DFT results

We ran evGW@r2SCAN on Cd2Zn3Se3Te2 [R3m, rhombohedral] and found that its theoretical smallest direct gap is 1.171 eV.
We ran r2SCAN+rVV10 on IrCuN4 [Cmmm, orthorhombic] and found that its energy of formation is 1.4 eV per atom.
When TaTi2 [Fd-3m, cubic] is calculated with BLYP, the net moment is 0.3 μB per atom.
We ran hybrid DFT (HSE06) on Ta2RuCo3Ni2 [Cmmm] and found that its energy of formation is -0.3 eV per atom.